Computed values

Formula	Space group	Functional	Result
MgSb	No. 129	DFT (r2SCAN)	theoretical density 4.74 g/cm^3; energy above the convex hull of competing phases 205 meV/atom; cohesive energy of the solid 2.35 eV per atom; DOS(EF) 0.20 per eV per atom
half-Heusler TiFeTe	-	DFT (PBEsol)	theoretical density 7.85 g/cm^3; energy above the convex hull of competing phases -45 meV/atom